- ordered BeZn₀.₅Cd₀.₅Se₂ (Pm): TASK (remark: doubtful) direction-averaged hole mass m_h (harmonic mean) 0.715 mₑ